DFT results

According to r²SCAN+rVV10 with HSE06 band edges, HfO2(100) (polar orthorhombic hafnia structure) with a Pb(001) overlayer has a ΦBn of 1.48 eV.
At the r²SCAN+rVV10 with HSE06 band edges level, 1L WSi2N4/AuAl2(111) (remark: this method failed a lab check: a barrier's change between two contacts, against spectra) shows a ΦBn of 0.988 eV and a ΦBp of 1.71 eV.
At the r²SCAN+rVV10 with HSE06 band edges level, P63/mcm Zr5Si3(10-10) on Pnma MoO3(100) (remark: this method failed a lab check: a barrier's change between two metals on one substrate) shows a ΦBn of 0.172 eV and a ΦBp of 3.03 eV.
At the r²SCAN+rVV10 with HSE06 band edges level, P63/mmc La(0001) on F-43m BAs(111)B, fit 2 (remark: this method failed a lab check: a barrier's change between two metals on one substrate) shows a ΦBn of 0.597 eV and a ΦBp of 1.16 eV.
At the r²SCAN+rVV10 with HSE06 band edges level, BaWO4(001) (scheelite type) with a W(110) overlayer shows a ΦBn of 1.66 eV.
According to r²SCAN with HSE06 band edges, a film of TiSi2 on CdSe(0001) (remark: this method failed a lab check: a barrier's change between two contacts on one III–V crystal; this method failed a lab check: a barrier's change between two nitrides or other such compounds on Si or Ge) has a ΦBn of -0.182 eV and a ΦBp of 1.60 eV.
According to r²SCAN+rVV10 with HSE06 band edges, a cubic LaTe(100)/orthorhombic Ag2SeO4(111) stack (remark: this method failed a lab check: a barrier's change between two metals on one substrate) has a ΦBn of -0.212 eV and a ΦBp of 2.25 eV.
According to r²SCAN+rVV10 with HSE06 band edges, 1L MoS2/PdBi2 (remark: this method failed a lab check: a barrier's change between two contacts, against spectra) has a ΦBn of 0.235 eV and a ΦBp of 1.84 eV.
At the r²SCAN+rVV10 with HSE06 band edges level, 1L MoSSe (S side down)/NiSi2(111) (remark: this method failed a lab check: a barrier's change between two contacts, against spectra) shows a ΦBn of 0.326 eV and a ΦBp of 1.62 eV.
According to r²SCAN+rVV10 with HSE06 band edges, 1L MoSe2/PdBi2 (remark: this method failed a lab check: a barrier's change between two contacts, against spectra) has a ΦBn of 0.411 eV and a ΦBp of 1.39 eV.
According to r²SCAN with HSE06 band edges, a film of Sr on SiGe(001) has a ΦBn of 0.597 eV and a ΦBp of 0.437 eV.
At the r²SCAN+rVV10 with HSE06 band edges level, a fcc Cu(100)/tetragonal SnO2(100) stack (remark: this method failed a lab check: a barrier's change between two metals on one substrate) shows a ΦBn of -0.360 eV and a ΦBp of 3.21 eV. In experiments on Cu on SnO2, the Schottky barrier for electrons is 0.47 eV (298 K, photoresponse).
According to r²SCAN+rVV10 with HSE06 band edges, an orthorhombic PtSi(100)/scheelite-type HfGeO4(112) stack (remark: this method failed a lab check: a barrier's change between two metals on one substrate) has a ΦBn of 2.01 eV and a ΦBp of 4.23 eV.
At the r²SCAN+rVV10 with HSE06 band edges level, Fm-3m TiN(100) on P63mc CdS(10-10) (remark: this method failed a lab check: a barrier's change between two metals on one substrate) shows a ΦBn of 0.00410 eV and a ΦBp of 2.19 eV.
According to r²SCAN+rVV10 with HSE06 band edges, a bcc Nb(110)/cubic CdS(110) stack (remark: this method failed a lab check: a barrier's change between two metals on one substrate) has a ΦBn of -0.164 eV and a ΦBp of 2.27 eV.
At the r²SCAN with HSE06 band edges level, a film of Ru on InAlAs2(001) (remark: this method failed a lab check: a barrier's change between two contacts on one III–V crystal; this method failed a lab check: a barrier's change between two nitrides or other such compounds on Si or Ge) shows a ΦBn of 0.657 eV and a ΦBp of 0.703 eV.
According to r²SCAN with HSE06 band edges, a film of Pd on AlGaAs2(110) (remark: this method failed a lab check: a barrier's change between two contacts on one III–V crystal; this method failed a lab check: a barrier's change between two nitrides or other such compounds on Si or Ge) has a ΦBn of 1.01 eV and a ΦBp of 0.728 eV.
At the r²SCAN+rVV10 with HSE06 band edges level, Ni(111) on ThO2(111) (fluorite structure) shows a ΦBn of 2.72 eV.
According to r²SCAN+rVV10 with HSE06 band edges, a TaN(10-10) (P-6m2)/orthorhombic CaZrO3(010) stack (remark: this method failed a lab check: a barrier's change between two metals on one substrate) has a ΦBn of 2.55 eV and a ΦBp of 3.08 eV.
According to r²SCAN+rVV10 with HSE06 band edges, a hexagonal TaB2(0001)/orthorhombic V2MoO8(010) stack (remark: this method failed a lab check: a barrier's change between two metals on one substrate) has a ΦBn of -0.0707 eV and a ΦBp of 2.02 eV.
At the r²SCAN+rVV10 with HSE06 band edges level, BeO(10−10) (wurtzite type) with a Cr(110) overlayer shows a ΦBn of 5.04 eV.
According to r²SCAN+rVV10 with HSE06 band edges, a hexagonal TaS2(0001)/tetragonal SmSF(001) stack (remark: this method failed a lab check: a barrier's change between two metals on one substrate; 4f levels left out) has a ΦBn of 0.910 eV and a ΦBp of 1.13 eV.
According to r²SCAN with HSE06 band edges, a film of Sr on AlP(001) (remark: this method failed a lab check: a barrier's change between two contacts on one III–V crystal; this method failed a lab check: a barrier's change between two nitrides or other such compounds on Si or Ge) has a ΦBn of 0.310 eV and a ΦBp of 1.95 eV.
According to r²SCAN+rVV10 with HSE06 band edges, a cubic FeRh(100)/cubic NaBr(100) stack (remark: this method failed a lab check: a barrier's change between two metals on one substrate) has a ΦBn of 1.25 eV and a ΦBp of 4.08 eV.
According to r²SCAN+rVV10 with HSE06 band edges, a cubic LaH2(110)/orthorhombic PbZrO3(001) stack (remark: this method failed a lab check: a barrier's change between two metals on one substrate) has a ΦBn of 1.13 eV and a ΦBp of 2.41 eV.
According to r²SCAN+rVV10 with HSE06 band edges, 1L GaSe/Nb(100) (remark: the sheet didn't stay whole; this method failed a lab check: a barrier's change between two contacts, against spectra) has a ΦBn of 1.72 eV and a ΦBp of 1.27 eV.
According to r²SCAN+rVV10 with HSE06 band edges, 1L InSe/Fe(110) (remark: the sheet didn't stay whole; this method failed a lab check: a barrier's change between two contacts, against spectra) has a ΦBn of 0.632 eV and a ΦBp of 1.78 eV.
According to r²SCAN+rVV10 with HSE06 band edges, a rhombohedral Ni3Se2(01-12)/cubic MnO(100) stack (remark: this method failed a lab check: a barrier's change between two metals on one substrate) has a ΦBn of 1.67 eV and a ΦBp of 1.34 eV.
At the r²SCAN+rVV10 with HSE06 band edges level, Fm-3m ZrN(100) on I-4 ZnAl2Te4(100) (remark: this method failed a lab check: a barrier's change between two metals on one substrate) shows a ΦBn of 1.17 eV and a ΦBp of 1.02 eV.
According to r²SCAN+rVV10 with HSE06 band edges, Fm-3m Cu(111) on P21/m In6S7(001) (remark: this method failed a lab check: a barrier's change between two metals on one substrate) has a ΦBn of 0.0314 eV and a ΦBp of 0.674 eV.
At the r²SCAN+rVV10 with HSE06 band edges level, Fm-3m VN(100) on I4/mmm Ca4Bi2O(001) (remark: this method failed a lab check: a barrier's change between two metals on one substrate) shows a ΦBn of 0.849 eV and a ΦBp of 0.0744 eV.
At the r²SCAN+rVV10 with HSE06 band edges level, Cr(110) on B2O3(01−11) (trigonal boria structure) shows a ΦBn of 3.28 eV.